DFT results

Q: What does HSE06 on r2SCAN geometries give for an O atom (neighbours Ga at 1.84 Å (which has 4 O), Ga at 1.86 Å (4 O), Ga at 1.99 Å (4 O); H at 2.28 Å; 2.28 Å from the defect) at an O vacancy holding one H (charge +1; as H on metal; the missing O was bonded to 3 Ga; nearest metals Ga at 1.7 Å, Ga at 1.9 Å, Ga at 2.2 Å, In at 3.2 Å and Ga at 3.7 Å) in amorphous In-Ga oxide (In:Ga = 1:2) (remark: such values missed their lab check; a learned potential made the glass; includes a lasting rearrangement of the glass)?
A: The nuclear quadrupole coupling constant C_Q of ¹⁷O is 6.37 MHz and the asymmetry η_Q of the quadrupole coupling tensor is 0.21.

Task: estimate the HSE06 on r2SCAN geometries result for an O atom (bonded to 2 In and 1 Ga; 3.09 Å from the defect) at interstitial H (charge -1; as H on metal; nearest metals In at 1.8 Å, In at 2.0 Å, In at 3.0 Å, In at 3.4 Å and Ga at 3.5 Å) in amorphous ternary oxide containing indium and gallium in a mole ratio of 2 to 1 (remark: such values missed their lab check; a learned potential made the glass; usually not the lowest form at this charge; includes a lasting rearrangement of the glass).
Answer: nuclear quadrupole coupling constant C_Q of ¹⁷O 5.51 MHz

Q: What does DFT-r2SCAN give for an O atom (bonded to 3 Ga at 1.85 to 1.89 Å) (the lower in coupling of 2 such) in amorphous ternary oxide containing indium and gallium in a mole ratio of 1 to 5 (melt-quench model no. 4, without defects) (remark: such values missed their lab check; a learned potential made the glass)?
A: The nuclear quadrupole coupling constant C_Q of ¹⁷O is 5.31 MHz and the asymmetry η_Q of the quadrupole coupling tensor is 0.15.

Task: estimate the HSE06 on r2SCAN geometries result for an O atom (bonded to 2 Ga and 1 Zn; 3.69 Å from the defect) at interstitial H (charge -1; as H on metal; nearest metals Zn at 1.6 Å, Ga at 1.8 Å, Ga at 2.4 Å, Ga at 2.8 Å and Ga at 2.9 Å) in amorphous InGaZnO_x (In/Ga/Zn molar ratio 1/4/1) (remark: such values missed their lab check; a learned potential made the glass; usually not the lowest form at this charge; includes a lasting rearrangement of the glass).
Answer: nuclear quadrupole coupling constant C_Q of ¹⁷O 5.18 MHz

Task: estimate the HSE06 on r2SCAN geometries result for an O atom (bonded to 3 Ga; 2.90 Å from the defect) at an O vacancy with one H 2.2 Å away (charge -1; as H on metal; the missing O was bonded to 2 Ga and 1 Zn; the metals nearest to the vacant site are Ga at 1.4 Å, Ga at 1.6 Å, Zn at 2.4 Å, Ga at 2.7 Å and Zn at 3.1 Å) in amorphous Ga-Zn oxide (Ga:Zn = 5:1) (remark: such values missed their lab check; a learned potential made the glass; metals trap two of the electrons).
Answer: nuclear quadrupole coupling constant C_Q of ¹⁷O 6.54 MHz